DFT results

We ran ωB97M-V//ωB97X-D3(BJ) on the gas-phase dissociative electron attachment e⁻ + VOBr2 → VBr2 + O⁻ (remark: not checked against measurements; unsure, as CCSD(T) disagrees) and found that its thermochemical onset at 0 K is 3.97 eV.